{"formula": "tetragonal ThBiSe", "sg": "P4/nmm, #129", "case": "Y on the Th site (Y_Th), 1 in 8", "xc": "r2SCAN", "remark": "doubtful", "N(E) within ~0.4 eV of E_F [states/eV per atom]": 0.481}
{"formula": "rhombohedral Au₂CdHfSn₂", "sg": "R3m, #160", "case": "Sb on the Sn site (Sb_Sn) (10-fold site), 1 in 8", "xc": "PBE", "N(E) within ~0.4 eV of E_F [states/eV per atom]": 0.343}
{"formula": "tetragonal Ta₅Sb₄", "sg": "I4/m, #87", "xc": "PBEsol", "N(E) within ~0.4 eV of E_F [states/eV per atom]": 0.387}
{"formula": "L10 IrMn", "sg": "P4/mmm, #123", "xc": "PBE", "N(E) within ~0.4 eV of E_F [states/eV per atom]": 1.061, "largest local spin magnetic moment μ_spin [Bohr magnetons]": 2.428}